- Rb$_2$NaHgF$_6$ [I4/m, No. 87]: r²SCAN magnetic polarization J 0.069 T